Crystal	System	Functional	Remark	Lowest-formation-energy charge state with the Fermi level at the valence band edge of amorphous Al2O3 [e]	Thermodynamically stable charge state for E_F at the a-Al2O3 CBM [e]
an O vacancy near the interface of amorphous Al2O3 on amorphous SiO2	3.1 Å into the amorphous SiO2 from interface 1, at a site bonded to 2 Si	TASK	one site in one model; shallow levels aren't counted; includes a wider rearrangement of the stack	2	0.00